First-principles data

crystal  space group  system  theory  remark  result
HfWC2  P4/mmm  fixed HfTiC2 cell  GGA-PBE  -  density of states within about 0.2 eV of the Fermi level 0.366 states/eV per atom; mean Fermi velocity 7.519 10⁵ m/s; shear modulus (Hill average) 194.7 GPa; Young's modulus (Hill average) 476.4 GPa; elastic constant C11 522.5 GPa; elastic constant C12 228.1 GPa
ordered LiCl0.5Br0.5  R-3m  +0.75% [1-100]/[0001] shear strain  GGA-PBE  -  energy relative to the unstrained cell 0.053 meV/atom; shear stress 0.121 GPa
PbSe (lead(II) selenide)  -  2D sheet, strained +1.2% along both in-plane axes  HSE06@PBE  -  calculated smallest direct gap 1.669 eV
Ta2CS  R-3m  -  PET-OMAD-S (machine-learned potential)  -  bulk modulus 203 GPa
LaBiAl2O6  P-3m1  fixed LaYAl2O6 cell  GGA-PBEsol  -  hole mass (harmonic mean over directions) 1.924 m_e
MgZnSe2  P3m1  -  GGA-PBEsol  -  calculated smallest direct gap 1.567 eV
HfTi3N2  Pmn21  +2.4% biaxial strain in the (001) plane, other dimensions held  r²SCAN  -  calculated band gap 0.0 eV
Si4GeC2Sn  Cm  -  r²SCAN  doubtful: it includes the strain energy of another functional's geometry  formation energy 0.5 eV/atom
YAl3O6  R3  -  GGA-PBE  -  formation energy -3.1 eV/atom
C15 CaNi2  Fd-3m  -  GGA-PBE  -  Poisson's ratio (Hill average) 0.298; longitudinal speed of sound in a polycrystal 5.138 km/s; transverse speed of sound in a polycrystal 2.754 km/s; elastic Debye temperature 366.7 K
Zn2PCl  P3m1  -3.6% biaxial strain in the (0001) plane  PBE+D3(BJ)  -  lattice constant a 3.818 Å; lattice constant c 6.639 Å; density 3.907 g/cm³; mean distance to the nearest neighbour 2.303 Å; shortest distance from Cl to its first shell of neighbours 2.508 Å; longest distance from Cl to its first shell of neighbours 2.508 Å
ordered Hf0.25Ti0.75O2  Cm  +2% equibiaxial strain in (100)  GGA-PBEsol  -  lattice constant a 12.46 Å; lattice constant b 3.909 Å; lattice constant c 8.897 Å; density 4.925 g/cm³; mean distance to the nearest neighbour 1.869 Å; shortest distance from Ti to its first shell of neighbours 1.742 Å
Ga6P5As  P3m1  +2% equibiaxial strain in (0001)  HSE06@PBE  -  calculated smallest direct gap 1.357 eV
ordered Cd0.25Zn0.75O  Amm2  (001) plane strained biaxially by +4.5%, remaining dimensions unchanged  GGA-PBE  -  lowest optical phonon at the zone centre (negative if imaginary) 71.60 cm⁻¹
CoCu  Cmmm  external pressure of 5 GPa  vdW-DF-cx  -  magnetic moment 0.8 μB/atom
LiBiZr2O6  R3  -  HSE06@PBE  -  calculated band gap 4.3 eV